{"formula": "Cr2VO5", "sg": "Cmcm", "xc": "PBE+U", "lattice parameter along the a axis [Å]": 3.850, "cell length b [Å]": 9.705, "lattice parameter c [Å]": 9.838}